Crystal	System	Theory	Remark	⁷¹Ga quadrupole coupling C_Q (eQV_zz/h) [MHz]
amorphous oxide with a metal composition of In:Ga:Zn = 1:4:1	Ga atom (bonded to 4 O; 3.33 Å from the defect) at an O vacancy holding two H (charge +2; as one H on metal and a hydroxyl; the missing O was bonded to 1 In, 1 Ga and 2 Zn; nearest metals Zn at 1.9 Å, Zn at 2.0 Å, Ga at 2.2 Å, In at 2.4 Å and Ga at 3.5 Å)	HSE06 on r²SCAN geometries	such values missed their lab check; a learned potential made the glass; the structure isn't a minimum in HSE06	-4.8
amorphous Ga2O3	Ga atom (bonded to 5 O at 1.84 to 2.15 Å), defect-free, melt-quenched sample 6	HSE06 on r²SCAN geometries	such values missed their lab check; a learned potential made the glass	-21.7
a-GaZnO (Ga:Zn = 5:1)	Ga atom (bonded to 4 O; to 5 O without the defect; 3.94 Å from the defect) at an O vacancy with one H 2.1 Å away (charge -1; as H on metal; the missing O was bonded to 3 Ga; the metals nearest to the vacant site are Ga at 1.5 Å, Ga at 1.7 Å, Ga at 2.5 Å, Ga at 3.5 Å and Zn at 3.5 Å)	LAK on r²SCAN geometries	such values missed their lab check; a learned potential made the glass; metals trap two of the electrons	13.6
a-GaZnO (Ga:Zn = 2:1)	Ga atom (bonded to 4 O at 1.83 to 1.88 Å), defect-free, melt-quenched sample 4	HSE06 on r²SCAN geometries	such values missed their lab check; a learned potential made the glass	6.3
a-InGaO (In:Ga = 1:2)	Ga atom (bonded to 4 O; 3.38 Å from the defect) at an O vacancy (charge +2; the missing O was bonded to 1 In and 2 Ga; nearest metals Ga at 2.1 Å, Ga at 2.4 Å, Ga at 2.8 Å, In at 3.2 Å and Ga at 3.4 Å)	HSE06 on r²SCAN geometries	such values missed their lab check; a learned potential made the glass; includes a lasting rearrangement of the glass	19.6
a-InGaO (In:Ga = 1:5)	Ga atom (bonded to 5 O; 3.86 Å from the defect) at an O vacancy (charge 0; the missing O was bonded to 1 In and 2 Ga; nearest metals Ga at 1.4 Å, In at 2.0 Å, Ga at 2.7 Å, Ga at 2.9 Å and Ga at 3.3 Å)	LAK on r²SCAN geometries	such values missed their lab check; a learned potential made the glass	-7.0
a-GaZnO (Ga:Zn = 1:1)	Ga atom (bonded to 4 O; 3.68 Å from the defect) at an O vacancy holding one H (charge -1; as H on metal; the missing O was bonded to 2 Ga and 1 Zn; nearest metals Ga at 1.2 Å, Ga at 1.7 Å, Zn at 2.7 Å, Ga at 3.5 Å and Zn at 3.6 Å)	HSE06 on r²SCAN geometries	such values missed their lab check; a learned potential made the glass; metals trap two of the electrons	11.4
amorphous oxide with a metal composition of In:Ga:Zn = 2:3:1	Ga atom (bonded to 4 O; 3.80 Å from the defect) at an O vacancy with one H 3.9 Å away (charge -1; as H on metal; the missing O was bonded to 1 In, 2 Ga and 1 Zn; the metals nearest to the vacant site are Zn at 1.5 Å, Ga at 1.8 Å, Ga at 2.1 Å, Zn at 2.6 Å and In at 3.6 Å)	HSE06 on r²SCAN geometries	such values missed their lab check; a learned potential made the glass; metals trap two of the electrons, and in HSE06 such forms are almost never as stable as charge +1	17.7
amorphous In-Ga-Zn oxide (In:Ga:Zn = 1:2:1)	Ga atom (bonded to 5 O; 2.65 Å from the defect) at interstitial H (charge +1; as a hydroxyl; nearest metals Zn at 2.2 Å, Zn at 2.6 Å, Ga at 2.7 Å, Ga at 2.8 Å and In at 2.9 Å)	LAK on r²SCAN geometries	such values missed their lab check; a learned potential made the glass	-11.9